DFT results

crystal & system & method & remark & harmonic free energy of adsorption at 10 Pa (200 °C) [eV] & harmonic free energy of adsorption at 10 Pa (300 °C) [eV] & harmonic free energy of adsorption at 10 Pa (400 °C) [eV] \\
\hline
AlH$_3$(N(CH$_3$)$_3$) adsorbate on the Al-terminated (100) surface of NiAl & - & optB88-vdW//rev-vdW-DF2 & the same calculation in rev-vdW-DF2 missed its lab check on binding energies & -1.36 & -1.09 & -0.81 \\
SiCl$_2$I$_2$(ads) on HfSi(210) (Si-term., b < c < a) & - & rev-vdW-DF2 & this method missed its lab check on binding energies; a pose with a barely broken bond is lower; some starts fell apart, so it may be short-lived & -0.99 & -0.73 & -0.47 \\
Al(iPr-amd)I2 adsorbed on Al-terminated Ni2Al3(10-11) & iPr-amd: N,N'-diisopropylacetamidinate & optB88-vdW//rev-vdW-DF2 & the same calculation in rev-vdW-DF2 missed its lab check on binding energies; some starts fell apart, so it may be short-lived & -0.70 & -0.35 & -0.02 \\
CH3CHO adsorbed on Al/Ru-terminated RuAl(110) & - & rev-vdW-DF2 & this method missed its lab check on binding energies & -0.25 & 0.03 & 0.30 \\
AlI$_3$ adsorbed on Al/Cu-terminated η2-CuAl(001) (axes b < c < a) & - & RPBE//rev-vdW-DF2 & the same calculation in rev-vdW-DF2 missed its lab check on binding energies & -0.10 & 0.17 & 0.43 \\
TaCp(CO)4 adsorbed on N-terminated ε-TaN(10-11) & - & optB88-vdW//rev-vdW-DF2 & the same calculation in rev-vdW-DF2 missed its lab check on binding energies & -2.40 & -2.07 & -1.74 \\
SiH$_3$I adsorbate on the Co/Si-terminated CoSi$_2$(110) facet & - & optB88-vdW//rev-vdW-DF2 & the same calculation in rev-vdW-DF2 missed its lab check on binding energies & -0.11 & 0.14 & 0.39 \\
SiBr3I adsorbed on Si-terminated Mo5Si3(110) & - & rev-vdW-DF2 & this method missed its lab check on binding energies & 0.54 & 0.80 & 1.06 \\
CH$_2$CCHCHCHCCH on Rh(100) & - & rev-vdW-DF2 & this method missed its lab check on binding energies & -4.94 & -4.58 & -4.22 \\
AlH$_2$I on aluminum-terminated D0₂₃-structured ZrAl$_3$(110) & - & rev-vdW-DF2 & this method missed its lab check on binding energies & -0.97 & -0.70 & -0.43 \\
HF adsorbate on Al/Cu-terminated θ-phase CuAl$_2$(101) & - & rev-vdW-DF2 & this method missed its lab check on binding energies & 0.68 & 0.87 & 1.06 \\
SiCl$_2$F$_2$ adsorbate on the Si/Ti-terminated Ti$_5$Si$_3$(0001) facet & - & rev-vdW-DF2 & this method missed its lab check on binding energies; the program warned about an electronic state & -0.89 & -0.63 & -0.38 \\